Calculated properties

H-capped germanium (100)-(2×1) surface, one H on each atom of the dimers, reaction Ge2H6 → GeH3* + GeH3*, 1.28 nm² supercell / r2SCAN+rVV10 / Ge-Ge distance at the transition state (a bond that the reaction forms, shorter of two) 2.92 Å / Ge-Ge distance at the transition state (a bond that the reaction forms, longer of two) 2.95 Å / Ge-Ge separation in the transition state, bond broken in the reaction 2.47 Å / lower bound for the imaginary normal-mode frequency of the first-order saddle point 249 1/cm
H-passivated Si(001)-(2×1), reaction GeH2(g) + H* → GeH3* (insertion in a surface bond) at a surface Ge atom next to Si, 2.36 nm² surface cell / r2SCAN+rVV10 / R(Ge-Ge) in the transition-state geometry, new bond 2.77 Å / R(Ge-H) in the transition-state geometry, new bond 1.57 Å / d(Ge–H) at the TS (bond cleaved) 2.14 Å / lower bound on the size of the imaginary frequency along the reaction coordinate at the TS 479 1/cm